Q: What does PET-OMat-S (machine-learned potential) give for Ag7Cu (space group R-3m)?
A: The C44 is 19.52 GPa, the Poisson's ratio (Voigt–Reuss–Hill average) is 0.387, the v_L (polycrystal) is 3.472 km/s, the S-wave velocity of the polycrystalline material is 1.493 km/s and the Debye temperature Θ_D from the average sound velocity is 194.9 K.

Q: What does MACE-MPA-0 (machine-learned potential) give for Sc3Cu4 intermetallic (space group I4/mmm, No. 139)?
A: The C44 is 51.49 GPa, the Poisson's ratio (Voigt–Reuss–Hill average) is 0.281, the v_L (polycrystal) is 4.892 km/s, the S-wave velocity of the polycrystalline material is 2.698 km/s and the Debye temperature Θ_D from the average sound velocity is 351.4 K.

Task: estimate the PET-OMat-S (machine-learned potential) result for Zr6SnBi2 (space group P-62m).
Answer: C44 44.78 GPa, Poisson's ratio (Voigt–Reuss–Hill average) 0.341, v_L (polycrystal) 4.172 km/s, S-wave velocity of the polycrystalline material 2.050 km/s and Debye temperature Θ_D from the average sound velocity 238.1 K

Task: estimate the SevenNet-0 (machine-learned potential) result for TiMnIr6 intermetallic (space group P-6m2, No. 187).
Answer: C44 49.92 GPa, Poisson's ratio (Voigt–Reuss–Hill average) 0.397, v_L (polycrystal) 4.308 km/s, S-wave velocity of the polycrystalline material 1.779 km/s and Debye temperature Θ_D from the average sound velocity 247.1 K

Q: What does PET-MAD-S 1.6 (machine-learned potential) give for yttrium arsenide (Y2As) (space group P4/nmm, No. 129)?
A: The C44 is 48.60 GPa, the Poisson's ratio (Voigt–Reuss–Hill average) is 0.220, the v_L (polycrystal) is 4.680 km/s, the S-wave velocity of the polycrystalline material is 2.803 km/s and the Debye temperature Θ_D from the average sound velocity is 315.4 K.

Task: estimate the SOGGA11 result for MgZr2Mo intermetallic (space group P4/mmm, No. 123) (remark: doubtful: it relaxed to a cell whose proportions differ from the given one's by over 8%).
Answer: C44 -30.18 GPa

Task: estimate the DFT (PBEsol) result for Mg3HgN2O (space group P4/mmm).
Answer: C44 50.86 GPa, Poisson's ratio (Voigt–Reuss–Hill average) 0.273, v_L (polycrystal) 5.729 km/s, S-wave velocity of the polycrystalline material 3.200 km/s and Debye temperature Θ_D from the average sound velocity 466.0 K

Q: What does DFT (PBEsol) give for ruthenium cobalt nickel silicide (RuCo2NiSi2) (space group P3m1, No. 156)?
A: The C44 is 73.78 GPa, the Poisson's ratio (Voigt–Reuss–Hill average) is 0.382, the v_L (polycrystal) is 6.335 km/s, the S-wave velocity of the polycrystalline material is 2.769 km/s and the Debye temperature Θ_D from the average sound velocity is 418.2 K.

Task: estimate the PET-MAD-S 1.6 (machine-learned potential) result for Sc3As2S (space group P-3m1, No. 164).
Answer: C44 69.44 GPa, Poisson's ratio (Voigt–Reuss–Hill average) 0.220, v_L (polycrystal) 6.041 km/s, S-wave velocity of the polycrystalline material 3.618 km/s and Debye temperature Θ_D from the average sound velocity 442.2 K

Q: What does PET-OMat-S (machine-learned potential) give for Al5PtPd2 intermetallic (space group I4/mmm, No. 139) (cell parameters taken from Al5PtNi2)?
A: The C44 is 83.54 GPa, the Poisson's ratio (Voigt–Reuss–Hill average) is 0.367, the v_L (polycrystal) is 6.039 km/s, the S-wave velocity of the polycrystalline material is 2.764 km/s and the Debye temperature Θ_D from the average sound velocity is 388.9 K.

Q: What does DFT (r2SCAN) give for PdAgZnGa intermetallic (space group F-43m, No. 216)?
A: The C44 is 60.78 GPa and the Poisson's ratio (Voigt–Reuss–Hill average) is 0.399.

Q: What does SevenNet-0 (machine-learned potential) give for Mn3Ni2 intermetallic (space group P4/mmm, No. 123)?
A: The C44 is 82.99 GPa, the Poisson's ratio (Voigt–Reuss–Hill average) is 0.378, the v_L (polycrystal) is 5.330 km/s, the S-wave velocity of the polycrystalline material is 2.359 km/s and the Debye temperature Θ_D from the average sound velocity is 349.2 K.

Q: What does MACE-MPA-0 (machine-learned potential) give for MnFe2Pt9 (space group P4/mmm) (remark: not the ground state)?
A: The C44 is 113.5 GPa, the Poisson's ratio (Voigt–Reuss–Hill average) is 0.327, the v_L (polycrystal) is 4.549 km/s, the S-wave velocity of the polycrystalline material is 2.306 km/s and the Debye temperature Θ_D from the average sound velocity is 311.6 K.

Task: estimate the PET-OMAD-S (machine-learned potential) result for Ti3TaSn2 intermetallic (space group P-3m1, No. 164).
Answer: C44 41.33 GPa, Poisson's ratio (Voigt–Reuss–Hill average) 0.329, v_L (polycrystal) 4.765 km/s, S-wave velocity of the polycrystalline material 2.404 km/s and Debye temperature Θ_D from the average sound velocity 307.9 K

Task: estimate the MACE-MPA-0 (machine-learned potential) result for lanthanum palladium phosphide (La2Pd4P3) (space group I-4m2, No. 119).
Answer: C44 31.77 GPa, Poisson's ratio (Voigt–Reuss–Hill average) 0.350, v_L (polycrystal) 4.546 km/s, S-wave velocity of the polycrystalline material 2.184 km/s and Debye temperature Θ_D from the average sound velocity 273.5 K

Q: What does PET-OMat-S (machine-learned potential) give for Sc5NiAg4 intermetallic (space group P4/mmm, No. 123)?
A: The C44 is 42.63 GPa, the Poisson's ratio (Voigt–Reuss–Hill average) is 0.343, the v_L (polycrystal) is 4.479 km/s, the S-wave velocity of the polycrystalline material is 2.192 km/s and the Debye temperature Θ_D from the average sound velocity is 272.9 K.